DFT results

Calculations on the recoil ejection of GeO from the surface of oxygen-modified germanium (100) (starting surface: clean, p(2×2) asymmetric dimers, amount added: 1.6 atoms/nm²) (kick along the outward normal to the group GeO as a whole with ligands that it shared with its neighbours, which has 3 Ge-Ge, 1 Ge-O and 1 O-Ge bonds to the surface and whose Ge lies 0.82 Å below the highest atom, 1.28 nm² cell at 0 K, one trajectory after a recoil of 6.565 eV) with r2SCAN molecular dynamics yield an E_k of GeO normal to the surface (t = 180.13 fs) of 0.41 eV and an E_k of GeO normal to the surface (t = 237.76 fs) of 0.30 eV.